When a (010)-oriented surface of CoFe₃Mn (space group Imm2) (7.0-Å-thick slab) is calculated with r2SCAN meta-GGA, the average DOS within approximately ±0.2 eV of the Fermi level is 0.769 states/eV per atom and the spin polarization around the Fermi energy is -52.81 %. When a (110)-oriented surface of Au₃Nb₂ (space group I4/mmm) (6.1-Å-thick slab) is calculated with r2SCAN meta-GGA, the average DOS within approximately ±0.2 eV of the Fermi level is 0.768 states/eV per atom. When a thin film exposing the (101̄0) face of Cu₂MgPd₃ (~7 Å thick ({211} of the parent cubic lattice), outermost Cu replaced by Ni) is calculated with DFT (PBEsol), the average DOS within approximately ±0.2 eV of the Fermi level is 1.028 states/eV per atom and the maximum local spin moment is 0.508 μB. When MoRuV (space group P4/nmm) is calculated with rev-vdW-DF2, the average DOS within approximately ±0.2 eV of the Fermi level is 0.753 states/eV per atom. We ran DFT (PBEsol) on the (010) surface of TiW2NbO8 (space group Imm2) (6.9 Å film) and found that its average DOS within approximately ±0.2 eV of the Fermi level is 0.542 states/eV per atom. We ran DFT-LDA on CTeY₃ (space group Cmcm) and found that its average DOS within approximately ±0.2 eV of the Fermi level is 0.803 states/eV per atom. We ran DFT (PBEsol) on a (110)-oriented surface of Mn₅Nb₄Zr (space group P4/mmm) (6.5-Å-thick slab) and found that its average DOS within approximately ±0.2 eV of the Fermi level is 1.021 states/eV per atom, its spin polarization around the Fermi energy is -44.90 % and its maximum local spin moment is 1.878 μB. When AlPt₂Y (space group R3̄m) is calculated with r2SCAN meta-GGA, the average DOS within approximately ±0.2 eV of the Fermi level is 0.459 states/eV per atom and the Fermi-surface average of v_F is 6.671 10⁵ m/s. We ran r2SCAN meta-GGA on the (110) surface of Y5RhPd4 (space group P4/mmm) (4.9 Å film) (remark: doubtful) and found that its average DOS within approximately ±0.2 eV of the Fermi level is 0.692 states/eV per atom. We ran DFT (PBEsol) on In₂Ni₂Sr (space group C2/m) and found that its average DOS within approximately ±0.2 eV of the Fermi level is 0.653 states/eV per atom, its Voigt–Reuss–Hill shear modulus is 28.76 GPa, its Hill-averaged Young's modulus is 75.07 GPa, its Poisson's ratio ν_H in the Hill approximation is 0.305, its aggregate compressional wave velocity V_P is 3.839 km/s and its transverse elastic wave velocity in the polycrystal is 2.033 km/s. When a (0001)-oriented surface of Cu₂Ni (space group P3̄m1) (18.4-Å-thick slab) is calculated with r2SCAN meta-GGA, the average DOS within approximately ±0.2 eV of the Fermi level is 0.574 states/eV per atom. When a (110)-oriented surface of CeSi₂ (space group I4₁/amd) (7.1-Å-thick slab) is calculated with DFT (PBEsol) (remark: doubtful: the average over energy may be far from the value at the Fermi level itself, and can even change the other way), the average DOS within approximately ±0.2 eV of the Fermi level is 2.113 states/eV per atom.